When Cs₃YF₇ in Cm is calculated with r²SCAN, the nearest-neighbour F–F distance is 1.94 Å, the shortest Y–F distance is 2.17 Å and the shortest Cs–F distance is 2.92 Å.